First-principles data

Q: What does r2SCAN-D4//ωB97X-D3(BJ) give for the gas-phase dissociative electron attachment e⁻ + SiEt3Cl → SiEt3 + Cl⁻ (remark: not checked against measurements)?
A: The thermochemical threshold E_th(0 K) is 1.40 eV.

Q: What does r2SCAN-D4//ωB97X-D3(BJ) give for the gas-phase dissociative ionization e⁻ + CrO2Me2 → Cr(O)Me2⁺ + O + 2 e⁻ (remark: not checked against measurements; the double hybrid and the other functionals disagree)?
A: The thermochemical threshold E_th(0 K) is 13.99 eV.

Task: estimate the B2GP-PLYP-D3(BJ)//ωB97X-D3(BJ) result for gas-phase negative ion formation via e⁻ + SeCl(NH2) → Se(NH2) + Cl⁻ (remark: not checked against measurements).
Answer: thermochemical threshold E_th(0 K) -1.03 eV

Q: What does B2GP-PLYP-D3(BJ)//ωB97X-D3(BJ) give for the gas-phase dissociative ionization e⁻ + Si(NMe2)3(OEt) → Si(NMe2)3 + OEt⁺ (rearranged) + 2 e⁻ (remark: not checked against measurements)?
A: The thermochemical threshold E_th(0 K) is 11.46 eV.

Task: estimate the PBE0-D3(BJ)//ωB97X-D3(BJ) result for the gas-phase ion-pair formation e⁻ + TaO(OMe)3 → Ta(OMe)3⁺ + O⁻ + e⁻ (remark: not checked against measurements).
Answer: thermochemical threshold E_th(0 K) 12.07 eV

Q: What does B2GP-PLYP-D3(BJ)//ωB97X-D3(BJ) give for electron-impact cracking of GeO(OH) gas to GeO⁺ + OH + 2e⁻ (remark: not checked against measurements)?
A: The thermochemical threshold E_th(0 K) is 12.37 eV.

Q: What does B2GP-PLYP-D3(BJ)//ωB97X-D3(BJ) give for gas-phase negative ion formation via e⁻ + Nb(SiH3)F4 → Nb(SiH3)F3⁻ + F (remark: not checked against measurements)?
A: The thermochemical threshold E_th(0 K) is 3.58 eV.

Task: estimate the PBE0-D3(BJ)//ωB97X-D3(BJ) result for the gas-phase dissociative ionization e⁻ + InMe(Me-amd) → InMe + Me-amd⁺ (rearranged) + 2 e⁻ (Me-amd: N,N'-dimethylacetamidinato) (remark: not checked against measurements).
Answer: thermochemical threshold E_th(0 K) 10.10 eV